Computed values

amorphous SiO2 with 4.1 OH/nm², reaction O-H* + Ru(EtCp)2 → O-Ru(EtCp)* + EtCpH (Ru(EtCp)2 = bis(ethylcyclopentadienyl)ruthenium) at a full inhibitor layer of trimethoxy(phenyl)silane (bound by SiPh(OMe)3 + H* → SiC8H11O2* + CH4O; 2.1 per nm²), less one molecule per cell,, 1.45 nm² supercell, gas pressure 10 Pa / transition-state theory on optB88-vdW//r2SCAN+rVV10 (remark: not checked against measurements; one patch of a glass that a learned potential made; the product can fall back, so it assumes a further step that takes 1 s; the reference layer relaxed to a lower form; the slab has a lower form; with estimated vibrations) / common logarithm of the net per-site reaction rate in s⁻¹ at 150 °C, competition from other reactions ignored -13.4 / common logarithm of the net per-site reaction rate in s⁻¹ at 250 °C, competition from other reactions ignored -13.5 / common logarithm of the net per-site reaction rate in s⁻¹ at 350 °C, competition from other reactions ignored -12.8
AlN, vacancy on the N sublattice, q = +1, defect density 1×10²⁰ cm⁻³, RTA at 300 K, without phonon-carrier scattering / r2SCAN + T-matrix and Boltzmann transport (remark: this method missed its lab check on dopants that give free carriers; the defect's scattering is probably a little low; a lower structure may have been missed; this charge state may not be the stable one) / cut-off frequency below which phonon modes account for 50% of the lattice heat conduction 3.4 THz / MFP at the 50% point of the phonon thermal conductivity accumulation function 600 nm
gas-phase reaction GaF3(OMe2) → GaF3 + Me2O / ωB97M-V//PBE0-D3(BJ) (remark: this method missed its lab check) / bond dissociation energy at 298 K (as an enthalpy) 124.7 kJ/mol / free energy change ΔG for the reaction at 298 K, 1 bar 82 kJ/mol / free energy change ΔG for the reaction at 500 K, 1 bar 51 kJ/mol / free energy change ΔG for the reaction at 700 K, 1 bar 22 kJ/mol
gas-phase reaction [MoF4]2 → 2 MoF4 / ωB97M(2)//PBE0-D3(BJ) (remark: not checked against measurements; a ground state's spin is unsure) / Δ_dissH(298 K) 103.2 kJ/mol
GaP, Co dopant on a Ga site (Co_Ga), q = -1, 3 unpaired spins, without phonon-carrier scattering / PBEsol (partly with r2SCAN force constants) + T-matrix and Boltzmann transport (remark: the same calculation in r2SCAN missed its lab check on dopants that give free carriers; the defect's scattering is probably a little low; leaves out scattering by the defect's spin or reorientation; the change in the bonds probably reaches beyond the atoms calculated) / defect concentration at which κ_latt(300 K) is 10% below its defect-free value 3.9e+19 cm^-3 / defect concentration at which κ_latt(300 K) is 50% below its defect-free value 6.3e+20 cm^-3
GaN, Rh dopant on a Ga site (Rh_Ga), μ_tot(q = 0) = 2 μB, μ_tot(q = -1) = 3 μB / HSE06 hybrid DFT (remark: such values missed their lab check) / full width at half maximum of the emission band at 0 K for hole capture at charge -1 0.42 eV
monoclinic ZrO2, As dopant on an O site (As_O), charge 0, spin 1/2, on the O site with 3 Zr at a mean 2.09 Å, about C1 symmetry, nucleus: O with 3 Zr at 2.03 to 2.29 Å, 2.62 Å from the atom with the most spin / r2SCAN on HSE06 geometries (remark: this charge is never the stable one) / ¹⁷O nuclear quadrupole coupling e²Qq/h -0.46 MHz / spin density integrated over the atom's Voronoi cell 0.077 electrons
Si(110) covered by a monolayer of hydrogen (one atom bound to each uppermost Si), reaction Si-H* + BuSH → Si-SBu* + H2 (BuSH = butanethiol), surface cell area 1.25 nm² / HSE06-D3(BJ)//r2SCAN+rVV10 (remark: not checked against measurements) / reaction energy to the adsorbed products, relative to the separated reactants -0.84 eV / ΔEr for non-interacting reactants going to non-interacting products -0.78 eV / energy of desorption of the volatile product 0.06 eV
gas-phase reaction cyclo[CH(CH2CH3)CH2CH2CH2CH2CH2] → cyclo[C(CH2CH3)CH2CH2CH2CH2CH] + H2 / CCSD(T)//PBE0-D3(BJ) (remark: not checked against measurements) / enthalpy of reaction at 298 K 114.0 kJ/mol
shorted metal-ferroelectric-metal structure of Pca2_1 Hf0.5Zr0.5O2(001) with O-terminated RuO2(100) as top and bottom electrodes, 8 cation planes thick, ordered alloy, rutile RuO2 strained to fit the film, abrupt single-domain model, polarization counted from cubic fluorite / PBEsol on r2SCAN+rVV10 geometries (remark: the same calculation in HSE06 missed its lab check; sensitive to spin; the film became distorted at an interface) / Schottky barrier for electrons ΦBn (P away from the contact) 3.22 eV / φBn at the interface where P points from the film into the electrode 1.77 eV / p-type Schottky barrier with polarisation pointing away from the interface 0.79 eV / p-type Schottky barrier with polarisation pointing towards the interface 2.25 eV
B-doped Σ3 (112)[1-10] symmetric tilt grain boundary of fcc Rh, area per solute atom of 0.71 nm² / r2SCAN meta-GGA (remark: this method missed its lab check) / solute trapping energy at the most stable trap site relative to an interstitial site in bulk Rh, negative if trapped -1.08 eV
a free-standing (101) film of 8 cation layers cut from polar orthorhombic (Pca21) Hf0.5Zr0.5O2, polar axis c, Hf and Zr in alternate planes, at +3% biaxial strain, bare / HSE06 on r2SCAN+rVV10 geometries (remark: not checked against measurements; it may have no barrier to the lower form; only metastable; the k-mesh can miss a band edge) / electron affinity (EA) based on the bulk conduction band edge, on the face with positive polarisation charge 0.95 eV / electron affinity χ of the negatively poled surface, referenced to the bulk conduction band minimum 2.10 eV
zinc blende GaN with Mg on 12.5% of the cation sites and Si on 12.5% of the cation sites, stress-free, one quasi-random Ga36Mg6Si6N48 cell / r2SCAN meta-GGA (remark: not checked against measurements) / energy relative to the wurtzite-type (B4) structure -16.9 meV per formula unit
[Ni(C3H4N2)(H2O)5]²⁺ dissolved in water, octahedral, triplet, ligand bound by 1 ring N, protonated at ring N; ligand, in any protonation state: pyrazole / B3LYP-D4/C-PCM with 12 explicit outer waters / mean Ni–N_ring bond distance 2.055 Å / average nickel–water bond length 2.107 Å / number of solute–outer water hydrogen bonds with the solute as donor 10 / number of H-bonds accepted from outer-shell waters 3
near-interface Si_C defect in SiO2/4H-SiC(11-20), 2.0 Å into the 4H-SiC from interface 2, at a site bonded to 4 Si, Fermi level at the VBM of 4H-SiC, against Si and graphite / HISS (remark: one site in one model; not checked against measurements) / E^f (q = +1) 1.96 eV / E^f (q = 0) 2.81 eV / E^f (q = -1) 6.55 eV
monoclinic ZrO2, space group P21/c, doped with magnesium (3.12% of cation sites) and containing 1.56% compensating oxygen vacancies, +1% biaxial strain relative to the polar phase's (001) plane, lowest-energy orientation for this phase, one Zr31MgO63 SQS cell / DFT-LDA (remark: not checked against measurements) / theoretical electronic band gap (counting any defect levels) 3.55 eV
aqueous cleavage of the Si-O bond of Si(CH3)3-OSiH3 (a cluster model of a low-k organosilicate) by HO2⁻ (keeping its O-O bond), 3 added explicit waters, c(etchant) = 1 mol/L, along the associative path / r2SCAN-D4/SMD//B3LYP-D4 (remark: this method missed its lab check) / Gibbs free energy barrier at 25 °C (largest rise from the reactants or any preceding minimum) 62.5 kJ/mol / per-bond log10 TST rate (rate in s⁻¹) for 1 M etchant at T = 25 °C 1.8
TaOsTe4 (Pmn21), r2SCAN-relaxed structure, a < b < c / HSE06 hybrid DFT (remark: without dispersion, so weakly bound layers or chains may lie too far apart) / G/A (ballistic) across (111) 0.191 ×10¹⁵ S/m²
corundum (Al2O3), C interstitial (C_i), μ_tot(q = 0) = 0 μB, μ_tot(q = -1) = 1 μB / r2SCAN meta-GGA (remark: a lower electronic state was found; such energies were too low in their lab check) / vertical photoluminescence energy for electron capture at charge 0 1.44 eV / vertical photoionization energy for electron emission from charge state -1 4.82 eV / Eem^vert (h⁺ capture, initial q = -1) 2.33 eV / vertical photoionization energy for hole emission from charge state 0 5.71 eV
H interstitial in low-density amorphous InGaZnO4 (4.75 g/cm³), charge -1, H coordinated to Ga at 1.54 Å, nearest-neighbour O of H at 2.89 Å / r2SCAN meta-GGA (remark: a learned potential made the glass; this method's wavenumbers just missed their lab check) / maximum harmonic vibrational wavenumber of H 1964 cm⁻¹ / Bader charge on H -0.37 e
coherently strained Ti on Ag(100), 2 ML thick / r2SCAN+rVV10 / vacuum level relative to the Fermi level 4.08 eV / shortest distance between the first layer and substrate Ag atoms 2.93 Å / top-layer spin magnetic moment per atom (Hirshfeld, absolute value) 0.89 μB / surface-layer d-band centre with respect to the Fermi level 1.15 eV
wurtzite-type Al0.67Sc0.33N containing Ge at 6.25% of cation sites and charge-balancing cation vacancies at 2.08% of cation sites, unstressed, disorder represented by a single Al28Sc16Ge3N48 quasirandom cell / DFT-LDA (remark: the same calculation in r2SCAN+rVV10 missed its lab check) / electromechanical coupling coefficient k_t² 25.3 %
Mo(110) (clean surface), ordered monolayer of the phosphonic acid C8H19O3P (R-PO(OH)2 → RPO3* + H2, R = octyl), surface density 3.58 molecules per nm², 1 in each cell / rev-vdW-DF2 (remark: not checked against measurements) / ΔE_rxn per molecule (vs uncoated surface + gas, negative if favourable) -3.92 eV / monolayer formation energy per unit area from the uncoated surface and the gas (negative if favourable) -14.0 eV/nm² / bare-substrate work function 4.86 eV
beta-Si3N4 (P63/m), As dopant on a N site (As_N), charge +1, spin 1/2, on the N site with 3 Si at a mean 1.73 Å, about C3h symmetry, nucleus: Si with 4 N at 1.72 to 1.74 Å, 4.39 Å from the atom with the most spin, mean of 6 alike / DD-PBE0 on HSE06 geometries (remark: this charge is never the stable one) / spin density integrated over the atom's Voronoi cell 0.001 electrons
the reaction Me-amd* + CH3OH* → HMe-amd* + CH3O* on Ru(10-11), HMe-amd: N,N'-dimethylacetamidine, Me-amd: N,N'-dimethylacetamidinate / optB88-vdW//rev-vdW-DF2 (remark: the same calculation in rev-vdW-DF2 missed its lab check) / Ea relative to separately adsorbed reactants 0.36 eV
amorphous Ga2O3, Ga atom (bonded to 5 O; 3.32 Å from the defect) at an O vacancy holding one H (charge -1; as H on metal; the missing O was bonded to 3 Ga; nearest metals Ga at 1.1 Å, Ga at 1.6 Å, Ga at 2.5 Å, Ga at 3.1 Å and Ga at 3.4 Å) / r2SCAN meta-GGA (remark: not checked against measurements; a learned potential made the glass; metals trap two of the electrons, and in HSE06 such forms are almost never as stable as charge +1; without the cell's charged background, about 0.2 eV higher per unit of positive charge; with the core hole its sign may differ) / Ga 1s XPS binding energy shift (initial-state approximation) referenced to the mean of all Ga sites in the defect-free film 0.14 eV / initial-state Ga 1s core-level shift (CLS) from the same atom's binding energy in the pristine structure 0.17 eV
YPd2Si (Pnma), r2SCAN-relaxed structure, c < b < a / r2SCAN + Boltzmann transport with a constant mean free path (remark: not checked against measurements) / transverse orbital magnetoresistance Δρ/ρ at Bλ = 100 T nm (averaged over three axes) 2.4 % / transverse orbital magnetoresistance Δρ/ρ at Bλ = 1000 T nm (averaged over three axes) 64 % / orbital contribution to the longitudinal magnetoresistance at Bλ = 100 T nm, averaged over x, y and z 1.0 % / orbital contribution to the longitudinal magnetoresistance at Bλ = 1000 T nm, averaged over x, y and z 17 %
alpha-MoTe2, Sb dopant on a Te site (Sb_Te) / r2SCAN+rVV10 / Bader charge on Sb for defect charge state q = -1 -0.19 e
amorphous In-Zn oxide (In:Zn = 1:3), Zn atom (bonded to 4 O; 3.05 Å from the defect) at interstitial H (charge -1; as H on metal; nearest metals Zn at 1.7 Å, Zn at 1.8 Å, Zn at 2.5 Å, Zn at 2.6 Å and Zn at 3.0 Å) / r2SCAN meta-GGA (remark: such values missed their lab check; a learned potential made the glass; usually not the lowest form at this charge; includes a lasting rearrangement of the glass) / C_Q (e²qQ/h) of ⁶⁷Zn 26.9 MHz / asymmetry parameter η of the electric field gradient tensor 0.26
conversion of gaseous IrH(PF3)4 + 1/4 HCHO into solid iridium and the gaseous by-products 4 PF3 + 1/4 CH4 + 1/4 H2O / ωB97M-V with measured sublimation enthalpies (remark: this method missed its lab check) / ΔHr at 298 K 1.82 eV
the gas-phase dissociation ZrF2(NMe2) → ZrF(NMe2) + F / r2SCAN-D4//ωB97X-D3(BJ) (remark: not checked against measurements; a ground state's spin is unsure) / ΔE_diss(0 K) 6.99 eV
decomposition of adsorbed CHC to adsorbed CH and adsorbed atomic carbon on the Co(0001) surface / rev-vdW-DF2 (remark: this method missed its lab check) / intrinsic activation energy of the surface step, from the adsorbed reactant 1.36 eV